First-principles data

crystal; space group; theory; result
Ni2RuIrAl4; R-3m, rhombohedral; r²SCAN; "Vzz at the Ni nucleus 0.00 ×10²¹ V/m²; Vzz at the Ru nucleus -1.46 ×10²¹ V/m²; ruthenium electric field gradient (EFG) asymmetry parameter 0.00; absolute value of eQV_zz/h at the ruthenium nucleus 16.3 MHz; highest ν_NQR(Ru) 4.88 MHz"
Y2NiTe; Cmcm; r²SCAN; "mean atoms-in-molecules (AIM) charge on Y 1.56 e; mean atoms-in-molecules (AIM) charge on Ni -1.70 e; mean atoms-in-molecules (AIM) charge on Te -1.43 e"
In4SnBr6; P4/mnc, tetragonal; r²SCAN+rVV10; "mean atoms-in-molecules (AIM) charge on In 0.72 e; mean atoms-in-molecules (AIM) charge on Sn 1.13 e; mean atoms-in-molecules (AIM) charge on Br -0.67 e"
Au2SnBi; Pmmn, orthorhombic; r²SCAN+rVV10; "C44 23.2 GPa; C55 10.2 GPa; C66 27.7 GPa"